Computed values

Within r²SCAN+U, Ba2BiCoO6 (C2, monoclinic) is found to have a computed Eg^dir of 1.10 eV.
Within hybrid DFT (HSE06), CsAu2P (R-3m, rhombohedral) is found to have a computed Eg^dir of 2.23 eV.